First-principles data

gaseous ScPhCl2 (name: dichloro(phenyl)scandium) was studied in ωB97M-V//ωB97X-D3(BJ) (remark: not checked against measurements), where its vertical ionisation energy (VIE) equals 9.56 eV, its AIE (cation rearranges) equals 8.07 eV, its EA_vert equals 0.97 eV, its adiabatic EA with rearrangement of the anion equals 1.55 eV and its vertical detachment energy of the rearranged negative ion equals 1.81 eV.